4H-SiC (P63mc, no. 186), Be_Si–Cl_C by HSE06 (remark: shallow levels aren't counted) → highest stable charge 1 e, lowest stable charge -1 e
monoclinic Ga2O3, Si_Ga–H_i by HSE06 (remark: shallow levels aren't counted) → highest stable charge 2 e, lowest stable charge 0 e
monoclinic HfO2 (P21/c), interstitial N next to interstitial N by HSE06 (remark: N_i–N_i(+6) may not be converged; shallow levels aren't counted) → highest stable charge 6 e
diamond cubic Si, C_Si–F_i by HSE06 (remark: shallow levels aren't counted) → highest stable charge 1 e, lowest stable charge -1 e